Task: estimate the band alignment (HSE06, as a correction to r²SCAN) result for the (100) facet of HfSnO4 (Cmmm).
Answer: ΔE_c relative to InP (HSE06) -0.32 eV, HSE06 hole injection barrier from InP 3.08 eV and HSE06 limiting barrier height from InP at the most stable surface -0.32 eV

Task: estimate the band alignment (HSE06, as a correction to r²SCAN+rVV10) result for the (01-12) facet of La2CoGaO6 (R-3) (against: InP) (remark: a learned potential puts a cut that couldn't be used 0.40 J/m² lower).
Answer: ΔE_c relative to InP (HSE06) 2.79 eV, HSE06 hole injection barrier from InP -0.50 eV and minimum band offset relative to InP (HSE06) -0.50 eV

Task: estimate the band alignment (HSE06, as a correction to r²SCAN) result for the (10-1) facet of pseudowollastonite-type SrSiO3.
Answer: ΔE_c relative to InP (HSE06) 2.64 eV, HSE06 hole injection barrier from InP 2.42 eV and HSE06 limiting barrier height from InP at the most stable surface 2.42 eV